First-principles data

crystal, symmetry, case, functional, "calculated direct gap Eg,dir [eV]"
CuLa₃O₆, P2/m, "(110) facet, t_film = 12.6 Å", DFT (LDA), 0.643
BeCsBr₃, Cmc2₁, -, DFT-HSE06, 5.802